wurtzite aluminum antimonide (space group P6_3mc, hexagonal) by GGA-PBE → bulk modulus 49 GPa [expt.: AlSb (sphalerite, F-43m): bulk modulus = 59.3 GPa (300 K, from elastic constants, ultrasonic wave propagation)]
PbSi7 (space group Pm, monoclinic) by GFN1-xTB (tight binding) → bulk modulus 65 GPa
hcp palladium (space group P6_3/mmc, hexagonal) by PW91 → bulk modulus 166 GPa [expt.: Pd (fcc, Fm-3m): bulk modulus = 189 GPa (293 K, adiabatic)]
Cu2AgIr (space group Pmm2, orthorhombic) by PET-OMat-S (machine-learned potential) → bulk modulus 151 GPa
Nb3TiCN3 (space group P4/mmm, tetragonal) by PET-OMat-S (machine-learned potential) → bulk modulus 280 GPa
Ge2SnTiO6 (space group P4/mmm, tetragonal) by SevenNet-l3i5 (machine-learned potential) → bulk modulus 186 GPa
NaCl-type scandium arsenide by MACE-MPA-0 (machine-learned potential) → bulk modulus 83 GPa
VZrSi2 (space group Pmmm, orthorhombic), at the lattice parameters of TiVSi2 by GGA-PBE → bulk modulus 212 GPa
InScN2 (space group P4/mmm, tetragonal) by PET-MAD-S 1.6 (machine-learned potential) → bulk modulus 195 GPa
InYB2N4 (space group Cm, monoclinic) by PET-OMat-S (machine-learned potential) → bulk modulus 112 GPa
GaInNAs (space group R3m, rhombohedral) by PET-OMat-S (machine-learned potential) → bulk modulus 67 GPa
BiGaAu2Nd2 (space group P-6m2, hexagonal) by PET-OMat-S (machine-learned potential) → bulk modulus 67 GPa
HgRu3C (space group Pm-3m, cubic) by GGA-PBE → bulk modulus 231 GPa
Hg4Mg2Se3Te3 (space group P3m1, trigonal) by MACE-MPA-0+D3(BJ) (machine-learned potential) → bulk modulus 41 GPa
Ga2InPSb2 (space group I-4m2, tetragonal) by GGA-PBEsol → bulk modulus 55 GPa
Zn4SSe2Te (space group Amm2, orthorhombic) by Stillinger-Weber (force field) → bulk modulus 80 GPa
ZnCd2Se2Te (space group Immm, orthorhombic) by PET-OMat-S (machine-learned potential) → bulk modulus 55 GPa
HgZn2Te3 (space group P63mc) by GGA-PBEsol → bulk modulus 46 GPa
AlNb3C2 (space group P6_3/mmc, hexagonal) by r²SCAN → bulk modulus 211 GPa
HfCrN2 (space group P-3m1) by PET-OMat-S (machine-learned potential) → bulk modulus 223 GPa
AlPdHf (space group F-43m, cubic) by PET-OMat-S (machine-learned potential) → bulk modulus 108 GPa
Mg3CO (space group Cmme, orthorhombic) by MACE-MPA-0 (machine-learned potential) → bulk modulus 78 GPa
Ge9Si (space group Imm2, orthorhombic) by GFN1-xTB (tight binding) → bulk modulus 69 GPa
Mg3O2S (space group P-3m1, trigonal) by GGA-PBE → bulk modulus 112 GPa
MnCo (space group Pm-3m) by MACE-MPA-0 (machine-learned potential) → bulk modulus 180 GPa
hexagonal diamond tin by GFN1-xTB (tight binding) → bulk modulus 58 GPa [expt.: Sn (β, I41/amd): bulk modulus = 55.081 GPa (isothermal)]
SiGe (space group R-3m, rhombohedral), at the lattice parameters of SiSn by DFT-LDA → bulk modulus 24 GPa
SnSiC2 (space group P3m1, trigonal) by MACE-MPA-0 (machine-learned potential) → bulk modulus 168 GPa
B2 nickel monoaluminide by EAM (force field) → bulk modulus 100 GPa [expt.: bulk modulus = 166 GPa]
RbF (space group P63/mmc) by GGA-PBE → bulk modulus 20 GPa [expt.: RbF (rocksalt, Fm-3m): bulk modulus = 26.2 GPa (293 K)]
trigonal Se (space group P3121) by GGA-PBEsol (remark: doubtful: it relaxed to a cell whose proportions differ from the given one's by over 8%) → bulk modulus 29 GPa [expt.: bulk modulus = 9.1 GPa (hexagonal, 298 K)]
cubic perovskite barium titanate, optimized at 4 GPa from an initial Imma geometry by DFT-LDA → bulk modulus 216 GPa [expt.: BaTiO3 (cubic perovskite, Pm-3m) at ambient pressure: bulk modulus = 200 GPa]